First-principles data

When substitutional phosphorus on the tellurium site (P_Te) in ZnNiCu2Te4 (I-42m) (1 in 16) is calculated with MS0, the DOS within ~0.4 eV of E_F is 0.663 states/eV per atom.
When MgScRuIrZn2 (P1) is calculated with r²SCAN, the heat of formation is -0.40 eV/atom.
We ran rev-vdW-DF2 on Al3Hf2Sc (Imma) and found that its DOS within ~0.4 eV of E_F is 0.750 states/eV per atom.
When Ca4Sb2N (I4/mmm) is calculated with GGA-PBEsol (remark: without LO-TO splitting), the highest-frequency Γ mode without LO–TO splitting is 392 cm⁻¹.
We ran GGA-PBEsol on a neutral nitrogen vacancy (V_N) (site 1 of 4) in GaScY6N8 (P2/m) (32-atom cell, from the pure elements) and found that its ΔE_f is 2.72 eV.
When substitutional germanium on the tantalum site (Ge_Ta) in α-tantalum hemicarbide (P-3m1) (1 in 18) is calculated with AM05 (remark: doubtful: it includes the strain energy of another functional's geometry), the substitution energy is 3.32 eV.
We ran r²SCAN on V substituting for Ti in TiNb2Mo5 (I4/mmm) (1 in 4) and found that its substitution energy is 0.03 eV.
We ran GGA-PBEsol on substitutional cadmium on the zinc site (Cd_Zn) (next to 4 Te) in Zn2Hg2STe3 (Cm) (1 in 8) and found that its substitution energy is 0.19 eV.
When RbBrF (Fmmm) is calculated with HSE, the lattice parameter a is 4.085 Å, the c-axis lattice parameter is 19.82 Å, the theoretical density is 3.704 g/cm3, the mean NN distance is 2.542 Å and the average distance d_avg from Br to the 2 nearest atoms is 2.425 Å.
When a sheet of ScSiSe3 (R-3) (4 layers) is calculated with HSE06+D3(BJ), the theoretical lowest direct band-gap energy E_dir is 2.169 eV and the m_h* (harmonic average over directions) is 3.586 m_e.
We ran PET-OMat-S (machine-learned potential) on Mn4NbZr (P-3m1) and found that its elastic tensor component C44 is 46.59 GPa, its Poisson's ratio from the Hill-averaged bulk and shear moduli is 0.380, its polycrystalline longitudinal sound velocity is 5.399 km s⁻¹, its isotropic aggregate V_S is 2.379 km s⁻¹ and its Debye temperature Θ_D from the average sound velocity is 333.5 K.
We ran GGA-PBEsol on BiAcLi2RbSb (C2/m) (remark: doubtful) and found that its CBM effective mass is 0.57 m_e.
When a neutral boron interstitial defect (B_i) in IrWHf2O8 (Cmmm) (24-atom cell, from the pure elements) is calculated with optB86b-vdW (remark: doubtful: it includes the strain energy of another functional's geometry), the ΔE_f is 0.53 eV.
We ran HSE on a (10-10)-oriented surface of AgScSe2 (P-3m1) (10.0 Å film) and found that its ionization potential (IP) is 5.93 eV.
We ran GGA-PBEsol on substitutional iron on the nickel site (Fe_Ni) (site 3 of 3) in Ni5Pt6Si (C2/m) (1 in 15) (remark: doubtful) and found that its substitution energy is -0.27 eV.
We ran HSE on Sn substituting for C in Si4CGe3 (Pmm2) (1 in 4) and found that its theoretical widest band gap in the vicinity of the Fermi level is 0.474 eV and its theoretical HOMO-LUMO gap is 0.474 eV.
When neutral carbon on the sulfur site (C_S) (next to 6 Ti) in Ti3ZrC2S2 (P3m1) (32-atom cell) is calculated with HISS, the DOS within ~0.4 eV of E_F is 0.228 states/eV per atom.
When a neutral C-on-N antisite (next to 6 Ta) in Ta3V2CN4 (P-6m2) (40-atom cell) is calculated with r²SCAN, the average outward displacement of the defect's nearest neighbors is -0.007 Å and the maximum host-atom displacement is 0.013 Å.
When neutral gold on the copper site (Au_Cu) (next to 1 Au, 1 Cu and 6 Sn) in Bi2Sn2Cu3Au (P3m1) (32-atom cell) is calculated with SOGGA, the DOS within ~0.4 eV of E_F is 0.408 states/eV per atom.
We ran r²SCAN+rVV10 on a (001)-oriented surface of FeSeS (P213) (11.0 Å film) and found that its surface formation energy is 1.30 J/m².
When neutral antimony on the cobalt site (Sb_Co) in CoFeTi2Sb2 (R3m) (24-atom cell) is calculated with r²SCAN, the average outward displacement of the defect's nearest neighbors is 0.307 Å and the maximum host-atom displacement is 0.365 Å.
We ran r²SCAN on IrCoCu2S4 (Pm) (remark: doubtful) and found that its m_h* (harmonic average over directions) is 1.304 m_e.
We ran r²SCAN on Ag substituting for Pd in PdNi2Sn (P4/mmm) (1 in 8) and found that its lattice parameter a is 3.867 Å, its c-axis lattice parameter is 3.698 Å, its average bond length at the dopant site (12 nearest neighbors) is 2.713 Å and its atomic volume change ΔΩ/Ω_0 is 0.529 %.
When Pt7Cr (Fm-3m) is calculated with MACE-MPA-0 (machine-learned potential), the compression modulus is 250 GPa.